At the LC-ωPBE-D3(BJ)/SMD//B3LYP-D4 level, aqueous-phase scission of the germanium–oxygen bond in GeH(SiH$_3$)$_2$-OH (a molecular model for SiGe) by H$_3$PO$_4$ (3 additional explicit water molecules, 1 M etchant, associative mechanism) (remark: this method missed its lab check; the change with temperature is unreliable) shows a base-10 logarithm of the per-bond Eyring rate in s⁻¹ at 80 °C and an etchant concentration of 1 mol L⁻¹ of 5.5 and a base-10 logarithm of the per-bond Eyring rate in s⁻¹ at 160 °C and an etchant concentration of 1 mol L⁻¹ of 5.1.

According to GGA-PBEsol, the band of the O-H stretch of hydrogen-bonded OH bonded to Si (the 2nd highest in wavenumber of 3 such; one mode per cell) at the reacting site after the step O-H* + SiMe3(OMe) → O-SiMe2(OMe)* + CH4 on amorphous SiO2 with 4.1 OH per nm² (1.5 nm² cell) (remark: such values missed their lab check in r2SCAN+rVV10; one small patch, and a learned potential made the glass; the product may have lower forms) has a harmonic vibrational frequency of 3050 cm-1.

According to r²SCAN on r²SCAN+rVV10 geometries, one N2 molecule in a-WO$_3$ (lowest-energy solute site in one amorphous cell, centred 2.48 Å from the nearest atom of the solute-free host, minimum solute–host separation r(N–W) = 2.66 Å) (remark: not checked against measurements; a learned potential made the glass; bonds of the glass change; its cells are open ones, with large voids; counted from a lower form of the glass) has a solution energy (relative to the free gas, negative if bound) of -0.11 eV.

At the G0W0@ωB97X-D3(BJ)//ωB97X-D3(BJ) level, gaseous RuH2 (name: ruthenium dihydride) (remark: not checked against measurements) shows an E$_B$ of occupied level 1 (numbered from the HOMO, degenerate levels grouped) of 8.1 eV, an E$_B$ of occupied level 2 (numbered from the HOMO, degenerate levels grouped) of 8.5 eV, an E$_B$ of occupied level 3 (numbered from the HOMO, degenerate levels grouped) of 9.1 eV, an E$_B$ of occupied level 4 (numbered from the HOMO, degenerate levels grouped) of 9.8 eV, an E$_B$ of occupied level 5 (numbered from the HOMO, degenerate levels grouped) of 10.8 eV and an E$_B$ of occupied level 6 (numbered from the HOMO, degenerate levels grouped) of 11.0 eV.

At the HSE06-D3(BJ)//r²SCAN+rVV10 level, the etch step (*As)2(*AsH)GaF → the surface without it + GaF(g) (GaF leaving; once the site has reacted with 1 HF) on pristine GaAs(110) (simulation cell of 1.35 nm²) (remark: not checked against measurements; it's only for a move to another site) shows a reaction energy with the products still on the surface, before desorption of 1.73 eV.

At the r²SCAN level, Ge on Y's site in cubic Y2O3 in Ia-3 (on the Y site with 6 O neighbours at a mean 2.28 Å, net spin 1 μB at charge -2 and 0 μB at charge -3) (remark: such energies were too low in their lab check) shows a vertical optical ionization energy, electron to the conduction band, initial charge state -3 of 1.00 eV.

According to r²SCAN on HSE06 geometries, Cl$_{O}$-Mg$_{Al}$ in α-aluminum oxide (charge +1, spin 1/2, about C1 symmetry, nucleus: O with 3 Al at 1.86 to 2.02 Å, with the most spin) (remark: this charge is never the stable one) has a ¹⁷O quadrupole coupling constant of -9.06 MHz and an atomic spin population (Voronoi partitioning) of 0.586 electrons.

At the optB86b-vdW level, SnSSe over ZrSe$_2$ (S, Sn and Se planes from the bottom up) at the AbC AcB/AbC BaC midpoint stacking (site letters run upward, cations lowercase and anions uppercase, layers constrained to equal in-plane lattice constants) (remark: not checked against measurements; rough, as the gap is nearly or fully closed) shows a potential step (top vacuum minus bottom vacuum) of 285.6 mV.

According to RPBE, Mg-doped Σ11 (113)[1$\bar{1}$0] symmetric tilt grain boundary in bcc Mo (0.99 nm² per solute atom) (remark: only its sign in r2SCAN was checked against measurements) has a change in Griffith work of interfacial separation per solute atom (Rice-Wang, negative if embrittling), solute at the energetically preferred site on either fracture surface of -0.66 eV.

At the HSE level, C on Ga's site with added H near the interface of Si3N4 on the polar faces of GaN (3.7 Å into the GaN from interface 1, the Ga face, (0001), of GaN against Si3N4) (remark: one site in one model; shallow levels aren't counted; the passivant doesn't stay bonded at the defect) shows a stable charge state at the VBM of GaN of 2 e and a thermodynamically stable charge state at E$_F$ = E$_{CBM}$ in GaN of 0.00 e.

At the r²SCAN ΔSCF level, F on O's site next to F on O's site in MgO in Fm-3m (charge 0, atom: F with 4 Mg at 1.92 to 2.34 Å, part of the defect) (remark: such values missed their lab check, which had only other elements) shows a F 1s core-level binding energy shift relative to substitutional F on the O site in charge state +1 of -2.16 eV, an initial-state term of ΔE$_B$(F 1s) (reference: F on the O site, defect charge +1) of -1.79 eV and a F 1s XPS shift due to final-state effects (referenced to fluorine substituting for oxygen in the +1 charge state) of -0.37 eV.

According to r²SCAN+rVV10 on rev-vdW-DF2 geometries, an ordered monolayer of the carboxylic acid C13H23F3O2 (R-COOH → RCOO* + ½ H2, R = 12,12,12-trifluorododecyl) on bare Au(111) (3.92 molecules per nm², 2 per cell) (remark: this kind of calculation missed its lab check; such changes were mostly too negative; without the herringbone reconstruction) has an overlayer-induced change in work function ΔW of 0.63 eV.